Simulation summary

| Formula | Space group | Case | Functional | Result |
|---|---|---|---|---|
| Y2MgTe4 | Fd-3m | - | r2SCAN+rVV10 | ΔH<sub>f</sub> -1.5 eV atom⁻¹ |
| MoCrB2 | Amm2 | no spin | r²SCAN | atomic volume 9 Å³/atom |
| K<sub>2</sub>(H<sub>3</sub>PO<sub>4</sub>)(SeO<sub>4</sub>) | Pc, no. 7 | - | HSE06 | ΔH<sub>f</sub> -1.6 eV atom⁻¹ |
| CaCu2Si2 | I4/mmm | (112) surface | r²SCAN | vacuum work function 4.3 eV |